a-InGaZnO4 model prepared by cooling at 3 K/ps, O atom (neighbours Zn at 1.94 Å (which has 4 O), In at 2.07 Å (6 O), In at 2.10 Å (6 O)), melt-quench model no. 3, without defects, 1 eV smearing, energy calibration from the experimental ZnO peak position
functional: r2SCAN with a full core hole
remark: such values missed their lab check; a learned potential made the glass
onset of the O K-edge absorption (where the cross-section reaches 0.25 Mb): 531.46 eV
centroid of the O K-edge absorption (over 528 to 548 eV): 538.23 eV
peak energy of the O K-edge absorption (1st of 4 peaks): 533.2 eV
peak energy of the O K-edge absorption (2nd of 4 peaks): 537.4 eV
peak energy of the O K-edge absorption (3rd of 4 peaks): 539.8 eV
peak energy of the O K-edge absorption (4th of 4 peaks): 544.4 eV

amorphous In-Zn mixed oxide with a molar In-to-Zn ratio of 1:1, O atom (neighbours Zn at 1.95 Å (which has 4 O), Zn at 1.97 Å (5 O), Zn at 2.16 Å (5 O), In at 2.17 Å (6 O)), melt-quench model no. 3, without defects, 1 eV smearing, energy calibration from the experimental ZnO peak position
functional: LAK with a full core hole on r2SCAN geometries
remark: such values missed their lab check; a learned potential made the glass
onset of the O K-edge absorption (where the cross-section reaches 0.25 Mb): 531.35 eV
centroid of the O K-edge absorption (over 528 to 548 eV): 538.51 eV
peak energy of the O K-edge absorption (1st of 3 peaks): 533.7 eV
peak energy of the O K-edge absorption (2nd of 3 peaks): 538.2 eV
peak energy of the O K-edge absorption (3rd of 3 peaks): 541.0 eV